Computed values

ZrMoSe$_{3}$Te (P3m1, no. 156), -2.4% biaxial strain in the (0001) plane; optB88-vdW; calculated energy band gap 0.0 eV
Bi2InSbTe6, sheet; HSE06 hybrid DFT (remark: doubtful: the step to a band edge, which was taken from another method's bands, may not hold here); calculated energy band gap 1.0 eV
zinc-blende CdTe (F-43m), -3% biaxial strain in the (001) plane, other dimensions held; r2SCAN meta-GGA; calculated energy band gap 1.3 eV; vs lab value: unstrained CdTe (zincblende, F-43m): band gap 1.56 eV (300 K)
ordered GeSe$_{0.5}$Te$_{0.5}$ (P2$_{1}$/m, no. 11); r2SCAN meta-GGA; calculated energy band gap 0.4 eV
LiCuIn$_{2}$Te$_{4}$ (I$\bar{4}$, no. 82), +3% biaxial strain in the (001) plane; HSE06 hybrid DFT; calculated energy band gap 1.3 eV
PbAu$_{2}$O$_{4}$ (I4$_{1}$/a, no. 88); HSE06@PBE; calculated energy band gap 1.7 eV
WVSe$_{2}$Te$_{2}$ (P$\bar{6}$m2, no. 187), no spin; LDA+U; calculated energy band gap 0.0 eV
cubic CrN; HSE06 hybrid DFT (remark: not the ground state); calculated energy band gap 0.0 eV
GeBi$_{3}$SbTe$_{7}$ (P3m1, no. 156); HSE03 (remark: doubtful: the step to a band edge, which was taken from another method's bands, may not hold here); calculated energy band gap 0.5 eV
TiWO$_{5}$ (Amm2, no. 38); PBEsol+U; calculated energy band gap 0.0 eV
Ru$_{4}$CSi$_{3}$ (R3, no. 146); B3PW91 (remark: doubtful: the step to a band edge, which was taken from another method's bands, may not hold here); calculated energy band gap 1.1 eV
ordered MoSe$_{0.5}$Te$_{1.5}$ (P$\bar{6}$m2, no. 187), -3% biaxial strain in the (0001) plane, other dimensions held; HSE06@PBE; calculated energy band gap 0.6 eV
Hf$_{2}$ZrS$_{5}$Te (P3m1, no. 156), +0.8% biaxial strain in the (0001) plane; vdW-DF; calculated energy band gap 0.0 eV
Cu$_{2}$InAlO$_{4}$ (P$\bar{3}$m1, no. 164), -0.5% uniaxial strain along [0001]; HSE06 hybrid DFT; calculated energy band gap 2.0 eV
hexagonal close-packed Li, +1% uniaxial strain along [11-20]; r2SCAN+rVV10; calculated energy band gap 0.0 eV; vs lab value: unstrained Li (phase not stated): band gap 0 eV (a metal, no gap)
Y$_{2}$PbSnO$_{6}$ (R$\bar{3}$, no. 148); GGA-PBEsol; calculated energy band gap 3.2 eV